First-principles data

Q: What does HISS give for UNiPt₄ (F4̄3m) (remark: doubtful: it includes the strain energy of another functional's geometry)?
A: The energy of mixing from UPt5 and UNi5 in the F-43m structure is 211.5 meV/atom.